Formula & Symmetry & Method & Plasma frequency [eV] & Square root of the mean-square Fermi velocity [×10⁵ m/s] & Figure of merit ρ$_{0λ}$ [×10⁻¹⁶ Ω m²] & ħω_p,min [eV] & Largest intraband plasma frequency [eV] & ρλ along the most favorable axis [×10⁻¹⁶ Ω m²] \\
\hline
Yb$_{2}$GaAsO$_{6}$ & C2/m, #12 & r²SCAN & 1.62 & 0.85 & 32.5 & 1.43 & 1.75 & 28.0 \\
CaLa$_{2}$Rh$_{4}$Ga$_{3}$ & P$\bar{4}$m2, #115 & r²SCAN & 3.01 & 3.95 & 22.7 & 2.78 & 3.41 & 19.9 \\
Ti$_{3}$PtBe$_{8}$ & R3m, #160 & r²SCAN & 1.53 & 1.76 & 39.3 & 1.03 & 1.72 & 30.9 \\
NbCrB$_{4}$ & P6/mmm, #191 & r²SCAN & 3.85 & 4.43 & 16.4 & 3.58 & 3.98 & 15.1 \\
Rh5IrPt2 & I4/mmm & r²SCAN & 7.25 & 4.97 & 5.00 & 6.60 & 7.55 & 4.60 \\
Sc$_{2}$Ti$_{2}$Ge$_{2}$C & I4/mmm, #139 & r²SCAN & 2.34 & 2.60 & 26.1 & 2.28 & 2.37 & 23.9 \\
Ba$_{3}$Bi$_{2}$O$_{7}$ & I4/mmm, #139 & r²SCAN & 2.89 & 6.16 & 38.2 & 0.07 & 3.54 & 25.5 \\
Ti$_{3}$Fe$_{8}$Al & R3m, #160 & r²SCAN & 3.19 & 2.94 & 15.6 & 2.88 & 3.33 & 14.2 \\